Compound; Space group; Theory; Energy of formation [eV/atom]
ZnSrBaO2Br2; Cm; MS-PBEl; -2.16